DFT results

At the DFT (PBEsol) level, orthorhombic Rh$_2$B [Pnnm] shows a density of states N(E) averaged over approximately E$_F$ ± 0.2 eV of 0.845 states/eV per atom, a Hill shear modulus of 67.25 GPa, a Young's modulus (Voigt–Reuss–Hill average) of 185.9 GPa, a direction-averaged Drude plasma frequency of 4.599 eV, a direction-averaged ρλ of 9.800 10⁻¹⁶ Ω m² and a Poisson's ratio from the Hill-averaged bulk and shear moduli of 0.382.

According to DFT (r2SCAN), CaLa2Ga3 [P4/mmm] (-1.2% uniaxial strain along [001]) has a density of states N(E) averaged over approximately E$_F$ ± 0.2 eV of 0.647 states/eV per atom, an E(ε) − E(0) of 0.185 meV per atom and a σ$_{uniaxial}$ (tensile > 0) of -0.499 GPa.